{"formula": "CsMgH3", "sg": "R-3m", "xc": "PET-MAD corrected by r2SCAN, by classical dynamics", "activation energy of H's diffusion with 2% of its sites empty, in dynamics under a potential corrected by DFT [eV]": 0.47, "log10 of H's tracer diffusion coefficient (or its upper limit) at 600 K with 2% of its sites empty, in dynamics under a potential corrected by DFT [cm²/s]": -7.05, "log ionic conductivity of H (or its upper limit) at 600 K with 2% of its sites empty [log₁₀ of S/cm]": -2.85}